glassy InGaZnO4, O atom (bonded to 1 In, 1 Ga and 2 Zn; 3.97 Å from the defect) at interstitial H (charge -1; as a hydroxyl; nearest metals Zn at 2.3 Å, Ga at 2.4 Å, Zn at 2.6 Å, Ga at 2.7 Å and Zn at 2.7 Å)
functional: HSE06 on r2SCAN geometries
remark: such values missed their lab check; a learned potential made the glass; the structure isn't a minimum in HSE06; it may ionize in a larger cell; metals trap two of the electrons, and in HSE06 such forms are almost never as stable as charge +1; includes a lasting rearrangement of the glass; the sign means little, as η is near 1
quadrupole coupling C_Q of ¹⁷O: -2.53 MHz